Simulation summary

compound; space group; system; functional; n(0) (IPA); static birefringence Δn (IPA)
monoclinic Li3CaVN3 (lithium calcium vanadium nitride); #12; gap: HSE06, wavelength: 589, thickness: 500; r2SCAN+rVV10 with independent particles and HSE06's gap, at long wavelengths; 2.59; 0.347
orthorhombic Rb2Ni3Se4 (rubidium nickel selenide); #70; gap: G0W0, wavelength: 589, thickness: 500; r2SCAN+rVV10 with independent particles and G0W0's gap, at long wavelengths; 2.75; 0.114
Cs2Rb2BiH; Cmc21; gap: HSE06, wavelength: 589, thickness: 500; r2SCAN+rVV10 with independent particles and HSE06's gap, at long wavelengths; 2.54; 0.073
NaSb4F13; P1; gap: HSE06, wavelength: 589, thickness: 500; r2SCAN+D3 with independent particles and HSE06's gap, at long wavelengths; 1.65; 0.067
hexagonal RbZnP (rubidium zinc phosphide); #194; gap: HSE06, wavelength: 589, thickness: 500; r2SCAN with independent particles and HSE06's gap, at long wavelengths; 2.62; 0.672
CaTa2O6; Pmc21; gap: HSE06, wavelength: 589, thickness: 500; r2SCAN with independent particles and HSE06's gap, at long wavelengths; 2.07; 0.019